| Crystal | Case | Method | Remark | Initial-state Zn 1s core-level shift (CLS) from the mean Zn binding energy in the defect-free film [eV] | Initial-state ΔBE(Zn 1s) vs. the same atom without the defect [eV] |
|---|---|---|---|---|---|
| amorphous InGaZnO4 | Zn atom (bonded to 4 O; 2.50 Å from the defect) at interstitial H (charge +1; as a hydroxyl; nearest metals Zn at 2.4 Å, Zn at 2.5 Å, Zn at 2.6 Å, In at 2.7 Å and Zn at 2.9 Å) | r2SCAN | not checked against measurements; a learned potential made the glass; includes a lasting rearrangement of the glass; without the cell's charged background, about 0.2 eV higher per unit of positive charge; with the core hole its sign may differ | 0.28 | 0.24 |